| Compound | Space group | System | Method | Result |
|---|---|---|---|---|
| Hf3BN2(011) surface | Immm | top layer a half-occupied layer of Hf, then N, Hf and B | DFT (r2SCAN) | outward shift δz of outer Hf atoms with respect to mid-slab -0.17 Å |
| CsFe2Se3(110) surface | Cmcm | top layer Se, then Cs | r2SCAN+rVV10 | outward shift δz of outer Se atoms with respect to mid-slab 0.01 Å |
| Ti2GeSi | P21/m | (012) surface, ending in TiGeSi over Ti | DFT (r2SCAN) | outward shift δz of outer Ti atoms with respect to mid-slab -0.21 Å; outward shift δz of outer Ge atoms with respect to mid-slab 0.16 Å; outward shift δz of outer Si atoms with respect to mid-slab 0.08 Å |
| C18H36La2O18S6(1-11) surface | P-1 | top layer HO (out of CH3O2S), then 2 H, C, CH, O, HOS, CO, CH2OS (out of CH3O2S) and H | r2SCAN+rVV10 | outward shift δz of outer H atoms with respect to mid-slab 0.03 Å; outward shift δz of outer O atoms with respect to mid-slab -0.59 Å |